First-principles data

C (Fd-3m), substitutional beryllium, 1 in 54
functional: MACE-MPA-0 (machine-learned potential)
energy of substitution: 4.80 eV

CsH2I (Pmmn), iodine-site chlorine, 1 in 8
functional: DFT-r2SCAN
energy of substitution: -0.60 eV